First-principles data

formula  symmetry  functional  remark  cell volume per atom [A^3/atom]
Cu3Co4Ge2  P-3m1  HISS  doubtful  13.0